amorphous Ga-Zn-O with Ga:Zn = 5:1, O atom (neighbours Ga at 1.83 Å (which has 4 O), Ga at 1.85 Å (3 O), Ga at 1.90 Å (5 O); 3.36 Å from the defect) at an O vacancy holding one H (charge 0; as H on metal; the missing O was bonded to 3 Ga; nearest metals Ga at 1.6 Å, Ga at 1.7 Å, Ga at 2.3 Å, Ga at 3.3 Å and Ga at 3.4 Å) | LAK on r2SCAN geometries (remark: not checked against measurements; a learned potential made the glass; this form is never the stable one in HSE06) | Fermi contact coupling A_iso of ¹⁷O -66.0 MHz | oxygen-17 principal hyperfine parameter A of smallest magnitude -55.0 MHz | ¹⁷O HFC tensor principal value of intermediate magnitude -55.2 MHz | largest-magnitude principal value of the ¹⁷O hyperfine tensor -87.8 MHz
amorphous In-Ga-O with In:Ga = 1:2, O atom (neighbours Ga at 1.91 Å (which has 4 O), Ga at 1.96 Å (5 O), In at 2.15 Å (4 O); 5.92 Å from the defect) at an O vacancy holding one H (charge 0; as H on metal; the missing O was bonded to 3 Ga; nearest metals Ga at 1.6 Å, Ga at 2.2 Å, Ga at 2.6 Å, Ga at 2.8 Å and Ga at 3.1 Å) | HSE06 on r2SCAN geometries (remark: not checked against measurements; a learned potential made the glass; this form is never the stable one in HSE06) | Fermi contact coupling A_iso of ¹⁷O -52.4 MHz | oxygen-17 principal hyperfine parameter A of smallest magnitude -39.1 MHz | ¹⁷O HFC tensor principal value of intermediate magnitude -39.5 MHz | largest-magnitude principal value of the ¹⁷O hyperfine tensor -78.4 MHz
amorphous In-Zn-O with In:Zn = 1:2, O atom (neighbours Zn at 2.05 Å (which has 5 O), In at 2.18 Å (5 O), In at 2.25 Å (6 O), In at 2.31 Å (5 O); 3.13 Å from the defect) at an O vacancy with one H 2.0 Å away (charge 0; as H on metal; the missing O was bonded to 2 In and 2 Zn; the metals nearest to the vacant site are Zn at 1.9 Å, In at 2.0 Å, In at 2.2 Å, Zn at 3.0 Å and Zn at 3.3 Å) | DFT-r2SCAN (remark: not checked against measurements; a learned potential made the glass; it may ionize in a larger cell; this form is never the stable one in HSE06) | Fermi contact coupling A_iso of ¹⁷O -37.0 MHz | oxygen-17 principal hyperfine parameter A of smallest magnitude -29.4 MHz | ¹⁷O HFC tensor principal value of intermediate magnitude -29.5 MHz | largest-magnitude principal value of the ¹⁷O hyperfine tensor -52.2 MHz
amorphous In-Ga-Zn-O (In:Ga:Zn = 1:1:4), O atom (neighbours Ga at 1.84 Å (which has 4 O), Ga at 1.85 Å (3 O), Zn at 1.95 Å (4 O); 2.91 Å from the defect) at an O vacancy with one H 2.5 Å away (charge 0; as H on metal; the missing O was bonded to 1 In, 1 Ga and 2 Zn; the metals nearest to the vacant site are Ga at 1.8 Å, Zn at 2.1 Å, In at 2.4 Å, Zn at 2.5 Å and Ga at 3.3 Å) | HSE06 on r2SCAN geometries (remark: not checked against measurements; a learned potential made the glass; this form is never the stable one in HSE06) | Fermi contact coupling A_iso of ¹⁷O -26.6 MHz | oxygen-17 principal hyperfine parameter A of smallest magnitude -14.5 MHz | ¹⁷O HFC tensor principal value of intermediate magnitude -14.9 MHz | largest-magnitude principal value of the ¹⁷O hyperfine tensor -50.5 MHz
low-density a-InGaZnO₄ model with ρ = 4.75 g·cm⁻³, O atom (neighbours Ga at 1.85 Å (which has 4 O), In at 2.09 Å (4 O), Zn at 2.10 Å (4 O), In at 2.28 Å (6 O); 3.11 Å from the defect) at an O vacancy holding one H (charge 0; as H on metal; the missing O was bonded to 3 In; nearest metals In at 1.8 Å, In at 2.0 Å, In at 2.2 Å, Zn at 3.1 Å and Zn at 3.3 Å) | HSE06 on r2SCAN geometries (remark: not checked against measurements; a learned potential made the glass; it may ionize in a larger cell; this form is never the stable one in HSE06) | Fermi contact coupling A_iso of ¹⁷O -59.8 MHz | oxygen-17 principal hyperfine parameter A of smallest magnitude -50.4 MHz | ¹⁷O HFC tensor principal value of intermediate magnitude -50.6 MHz | largest-magnitude principal value of the ¹⁷O hyperfine tensor -78.3 MHz
amorphous In-Zn oxide (In:Zn = 1:3), O atom (neighbours Zn at 1.98 Å (which has 4 O), Zn at 2.05 Å (4 O), In at 2.09 Å (4 O), In at 2.25 Å (6 O); 1.72 Å from the defect) at an O vacancy holding one H (charge 0; as H on metal; the missing O was bonded to 2 In and 2 Zn; nearest metals In at 2.0 Å, Zn at 2.1 Å, Zn at 2.3 Å, In at 2.6 Å and Zn at 2.7 Å) | DFT-r2SCAN (remark: not checked against measurements; a learned potential made the glass; it may ionize in a larger cell; this form is never the stable one in HSE06) | Fermi contact coupling A_iso of ¹⁷O -60.7 MHz | oxygen-17 principal hyperfine parameter A of smallest magnitude -50.9 MHz | ¹⁷O HFC tensor principal value of intermediate magnitude -51.1 MHz | largest-magnitude principal value of the ¹⁷O hyperfine tensor -80.0 MHz